Simulation summary

With PBEsol, we obtain for carbon interstitial impurity at the Σ75 asymmetric boundary in bcc molybdenum ((3 4̄ 0)/(2 1̄1 10), 52.2° misorientation) (stability rank 2 (of 140 sites, from the most stable down) by ML interatomic potential, 0.67 solute atoms per nm² of area) (remark: not checked against measurements) a ΔE_seg (reference: solute at its most stable site in bulk Mo, negative = favourable) of -2.25 eV.